At the r2SCAN+U shifted to the HSE06 gap level, MoNa$_{3}$F$_{7}$ (space group Cm) shows a n(589 nm) at 21° from the a axis of 1.48, a n$_{b}$(589 nm) of 1.50 and a n (λ = 589 nm, E at 55° to c) of 1.51. According to r2SCAN shifted to the HSE06 gap, RbZnSO$_{4}$Cl (space group P2$_{1}$/c) has a n$_{b}$(589 nm) of 1.57, a n (λ = 589 nm, E at 16° to c) of 1.57 and a n(589 nm) at 10° from the a axis of 1.61. At the r2SCAN shifted to the HSE06 gap level, iron tetraphosphide (space group C222$_{1}$) shows an index of refraction along a at a wavelength of 589 nm of 4.52, a n$_{b}$(589 nm) of 4.17 and a n$_{c}$(589 nm) of 4.39. According to r2SCAN+U shifted to the HSE06 gap, MnZnF$_{4}$ (space group C2/c) has a n$_{b}$(589 nm) of 1.54, a n (λ = 589 nm, E at 10° to c) of 1.54 and a principal refractive index at 589 nm (axis close to the bc-plane normal) of 1.55. At the r2SCAN shifted to the HSE06 gap level, Ag$_{6}$SrF$_{8}$ (space group R$\bar{3}$) shows a real part of the refractive index at 589 nm with the electric field perpendicular to c of 1.84 and a n$_{c}$(589 nm) of 1.85. At the r2SCAN shifted to the HSE06 gap + spin-orbit coupling level, cotunnite (lead chloride) shows an index of refraction along a at a wavelength of 589 nm of 2.34, a n$_{b}$(589 nm) of 2.42 and a n$_{c}$(589 nm) of 2.34. Experimentally, it has a refractive index of 2.22 (at 589 nm) and a refractive index of 2.2 (cotunnite, at 589 nm). According to r2SCAN+U+rVV10 shifted to the HSE06 gap, IrNiRbCl$_{6}$ (space group P312) has a real part of the refractive index at 589 nm with the electric field perpendicular to c of 1.89 and a n$_{c}$(589 nm) of 1.83. According to r2SCAN+rVV10 shifted to the HSE06 gap, barium ditelluride (space group I4/mcm) has a real part of the refractive index at 589 nm with the electric field perpendicular to c of 3.58 and a n$_{c}$(589 nm) of 2.66. According to r2SCAN+U shifted to the HSE06 gap, Mn$_{3}$Ni$_{3}$Te$_{2}$O$_{16}$ (space group Cm) has a n (λ = 589 nm, E at 24° to c) of 2.51, a n(589 nm) at 26° from the a axis of 2.77 and a n$_{b}$(589 nm) of 2.92. At the r2SCAN shifted to the HSE06 gap + spin-orbit coupling level, AcLaO$_{2}$Te (space group I4mm) shows a real part of the refractive index at 589 nm with the electric field perpendicular to c of 2.64 and a n$_{c}$(589 nm) of 2.44. According to r2SCAN+rVV10 shifted to the HSE06 gap, C13H9CoNO5 (space group Imma) has an index of refraction along a at a wavelength of 589 nm of 1.75, a n$_{b}$(589 nm) of 1.87 and a n$_{c}$(589 nm) of 1.75. At the r2SCAN shifted to the HSE06 gap level, Ni$_{2}$RbSe$_{3}$ (space group R$\bar{3}$m) shows a real part of the refractive index at 589 nm with the electric field perpendicular to c of 4.17 and a n$_{c}$(589 nm) of 2.69. According to r2SCAN shifted to the HSE06 gap, svyatoslavite (CAS2) has an index of refraction along a at a wavelength of 589 nm of 1.55, a n$_{b}$(589 nm) of 1.57 and a n$_{c}$(589 nm) of 1.57. Measurements on it find a refractive index of 1.578 (svyatoslavite, at 589 nm, middle principal value) and a refractive index of 1.581 (svyatoslavite, at 589 nm, greatest principal value). According to r2SCAN+rVV10 shifted to the HSE06 gap, Al2BiAs (space group I-42d) has a real part of the refractive index at 589 nm with the electric field perpendicular to c of 3.96 and a n$_{c}$(589 nm) of 3.97. At the r2SCAN shifted to the HSE06 gap level, Ga$_{2}$PbS$_{4}$ (space group Fddd) shows an index of refraction along a at a wavelength of 589 nm of 2.70, a n$_{b}$(589 nm) of 2.77 and a n$_{c}$(589 nm) of 2.68. At the r2SCAN+rVV10 shifted to the HSE06 gap level, ordered Ba$_{0.5}$Sr$_{0.25}$Ca$_{0.25}$Te (space group P2/m) shows a n$_{b}$(589 nm) of 2.56, an index of refraction along a at a wavelength of 589 nm of 2.56 and a refractive index n for 589 nm light polarised normal to (001) of 2.58. At the r2SCAN+U shifted to the HSE06 gap level, Cs$_{2}$FeC$_{2}$O$_{6}$ (space group C2/m) shows a refractive index n for 589 nm light polarised normal to (001) of 1.62, an index of refraction along a at a wavelength of 589 nm of 1.77 and a n$_{b}$(589 nm) of 1.78. At the r2SCAN shifted to the HSE06 gap level, AlTl$_{2}$NaF$_{6}$ (space group R$\bar{3}$m) shows a real part of the refractive index at 589 nm with the electric field perpendicular to c of 1.72 and a n$_{c}$(589 nm) of 1.70. According to r2SCAN+rVV10 shifted to the HSE06 gap, Ga$_{2}$BaSiSe$_{6}$ (space group P1) has a n(589 nm) at 25° from the a axis of 2.63, a refractive index for 589 nm light polarised at an angle of 42° to the b-axis of 2.64 and a refractive index for 589 nm light polarised at an angle of 49° to the b-axis of 2.73. At the r2SCAN shifted to the HSE06 gap level, V$_{2}$Ta$_{2}$RaO$_{11}$ (space group R$\bar{3}$m) shows a real part of the refractive index at 589 nm with the electric field perpendicular to c of 2.05 and a n$_{c}$(589 nm) of 2.06. According to r2SCAN+rVV10 shifted to the HSE06 gap, BaSrMnTe3 (space group Pnma) has an index of refraction along a at a wavelength of 589 nm of 2.77, a n$_{b}$(589 nm) of 2.75 and a n$_{c}$(589 nm) of 2.78. According to r2SCAN shifted to the HSE06 gap, Zn3BeS4 (space group R3m) has a real part of the refractive index at 589 nm with the electric field perpendicular to c of 2.34 and a n$_{c}$(589 nm) of 2.36. At the r2SCAN+rVV10 shifted to the HSE06 gap level, PaAcCa$_{2}$P$_{4}$ (space group P2/m) shows a principal refractive index at 589 nm (axis close to the bc-plane normal) of 2.96, a n$_{b}$(589 nm) of 3.54 and a n (λ = 589 nm, E at 4° to c) of 3.89. At the r2SCAN shifted to the HSE06 gap level, AgRbO$_{2}$ (space group Cmcm) shows an index of refraction along a at a wavelength of 589 nm of 1.60, a n$_{b}$(589 nm) of 2.15 and a n$_{c}$(589 nm) of 2.38.